Calculated properties

- a-InGaZnO (In:Ga:Zn = 1:4:1), Ga atom (bonded to 5 O at 1.91 to 1.99 Å), pristine, quenched model 7: r2SCAN with semicore states (remark: such values missed their lab check; a learned potential made the glass) quadrupole coupling C_Q of ⁷¹Ga 18.0 MHz
- initially bare Nb(110), after adsorbing 19.6 N per nm², reaction 1/2 N2(g) → N(surface), 0.92 nm² cell: rev-vdW-DF2//r2SCAN+rVV10 (remark: r2SCAN+rVV10 missed its lab check) mean reaction energy (from zero up to this coverage) -2.49 eV, mean reaction energy (from 13.0 per nm² up to this coverage) -2.22 eV
- orthorhombic palladium monosilicide (PdSi) [No. 62], (100) surface plane, MnP-type structure, axes b < a < c, 16.7 Å slab, relaxed in the 1×1 cell, a corrugated cut whose sides interlock by 0.03 Å, with Pd outermost on both sides, for the Si atom 0.07 Å below the outermost atom: r2SCAN outward displacement from the bulk site 0.84 Å, lateral displacement from the bulk site 1.10 Å, Bader charge 0.30 e, shortest Si-Pd distance 2.525 Å
- [CH3][N]1[SiH]2[N]([CH3])[C]12[CH3] adsorbed on Ni(111): r2SCAN+rVV10//rev-vdW-DF2 (remark: the same calculation in rev-vdW-DF2 missed its lab check; some starts fell apart, so it may be short-lived) adsorption energy (negative if bound) -3.90 eV, formation energy (against CH4(g), NH3(g), SiH4(g) and H2(g)) 2.31 eV
- Ca5Zr4O13 [Cmc21]: r2SCAN+rVV10 with PBEsol's Born charges and ε∞ (remark: not checked against measurements) static permittivity (at 0 K) 27
- GaN (space group P63mc) doped with 1.2×10²¹ cm⁻³ Sn (2.78% of the N sublattice), periodic dopants in the neutral charge state, lattice vectors of the r2SCAN-relaxed undoped host, spin-orbit effects omitted: TASK on r2SCAN geometries (remark: not checked against measurements) calculated mean energy of the lowest minority-spin impurity band in the gap (above the valence band edge) 1.43 eV, calculated bottom of the lowest minority-spin impurity band in the gap (above the valence band edge) 1.37 eV, calculated top of the lowest minority-spin impurity band in the gap (above the valence band edge) 1.46 eV, filling of the lowest minority-spin impurity band in the gap 100 %, share on Sn of the lowest minority-spin impurity band in the gap 34 %, share on Sn's neighbors of the lowest minority-spin impurity band in the gap 23 %
- RuCp2 adsorbed on bare β-Si3N4(0001), intact molecule, surface coverage 0.67 nm^-2: RPA+rSE@PBEsol//r2SCAN+rVV10 (remark: not checked against measurements; partly dissociated, with a bond stretched by over 18%; the surface is metastable, as it has a lower form) adsorption energy (negative if bound) -3.29 eV
- homogeneous gas-phase protolytic reaction between HfF₃I and HI producing HfF₂I₂ and HF: transition-state theory with Eckart tunneling on ωB97M-V//ωB97X-D3(BJ) (remark: this method missed its lab check on rates) log10 of the rate constant in cm³ molecule⁻¹ s⁻¹ (100 °C, high-pressure limit) -18.6, log10 of the rate constant in cm³ molecule⁻¹ s⁻¹ (200 °C, high-pressure limit) -17.5, log10 of the rate constant in cm³ molecule⁻¹ s⁻¹ (300 °C, high-pressure limit) -16.7, log10 of the rate constant in cm³ molecule⁻¹ s⁻¹ (400 °C, high-pressure limit) -16.1
- 4H-SiC (P63mc) with Se on 2.78% of the Si sites (1.3×10²¹ cm⁻³), periodic array of neutral dopants, site beside 4 C (quasi-cubic), at the undoped r2SCAN lattice, site symmetry 3m, no spin-orbit coupling: HSE06 on r2SCAN geometries (remark: not checked against measurements; another form is close in energy, and other methods may prefer it; other states lie between the host-like edges) calculated change in the band gap on doping (between the host-like band edges) -0.053 eV, calculated gap between the doped cell's filled and empty bands (at the sampled k-points) 0.596 eV
- the reaction H2* → 2 H* on Al-terminated Al3Ti(110) precovered with 8.6 I per nm², 1.4 nm² cell: optB88-vdW//rev-vdW-DF2 (remark: not checked against measurements; the surface itself rearranges; the layer rearranges into a lower form than its reference; an adsorbed state may be short-lived; the layer has a lower arrangement that the search missed; the search may have missed a lower arrangement of the layer; may include a further rebuilding of the surface) reaction energy (each species adsorbed separately) -0.45 eV
- Cr-atom interstitial in amorphous SiCN:H film material with hydrogen concentration of 39 at.%, charge: 0, configurational average over supercells: HSE06 on r2SCAN geometries (remark: not checked against measurements; the glass is a bond-switching model; a lower path may be missing; a saddle is unconfirmed) barrier to migrate 10 Å from its lowest site 2.60 eV
- a single W adatom on Ti(0001) under 3% of biaxial compression: PBEsol (remark: functionals disagree on its spin; the clean slab's structure differs between functionals) distance to the nearest Ti atom (at the easiest hop's saddle) 2.29 Å, height above the clean surface's outermost atom (at the easiest hop's saddle) 1.25 Å, magnitude of its Hirshfeld spin moment (at the easiest hop's saddle) 0.00 μB